Calculated properties

With r²SCAN, we obtain for O substituting for C neighboring Ga substituting for Si in 4H-silicon carbide (4H polytype, charge -1, on the C site with 4 Si at 1.89 Å and the Si site with 4 C at 1.89 to 1.90 Å, atom: Ga with 3 C at 1.98 to 2.08 Å and 1 O at 2.25 Å, part of the defect) a ground-state partial charge on gallium from Bader analysis of 1.17 e. Calculations on Si substituting for Ga neighboring O substituting for P in cubic gallium phosphide (in the q = 0 charge state) with r²SCAN yield a Bader partial charge q on one gallium atom lying 2.4 Å from the defect center of 1.03 e, an average Bader charge of 2 Ga atoms 2.8 Å from the defect center of 0.62 e, a q_Bader(P) at 3.0 Å from the defect centre (mean of 2 atoms, lower-valued of 2 distinct sets there) of -1.06 e, a Bader charge of one P atom 3.0 Å from the defect center (higher value of the 2 types at that distance) of -0.98 e, an average Bader charge of 4 P atoms 3.7 Å from the defect center of -0.79 e and an average Bader charge of 2 Ga atoms 3.9 Å from the defect center of 0.80 e. With r²SCAN, we obtain for an extra Ga atom in amorphous W39Si23N38 (relaxed from the largest voids, mean over sites) (remark: a learned potential made the glass) a Bader effective charge of Ga at its stable site, positive for electron loss of 0.77 e, a VB(Ga), relaxed site of 13.6 Å^3, a Ga magnetic moment at the energy minimum of 0 Bohr magnetons and a shortest interatomic distance from Ga after relaxation of 1.98 Å.